Calculated properties

crystal & case & functional & isotropic HFCC for ¹³C [MHz] & b(¹³C) (where A∥ = a + 2b) [MHz] & spin density integrated over the atom's Voronoi cell [electrons] \\
\hline
4H-SiC & substitutional copper on the silicon site, 4H polytype, charge -2, spin 1/2, on the hexagonal site of Si, about Cs symmetry, nucleus: C with 4 Si at 1.88 to 1.90 Å, 4.76 Å from the atom with the most spin, mean of 4 alike & DD-PBE0 on HSE06 geometries & 3.32 & 1.03 & 0.008 \\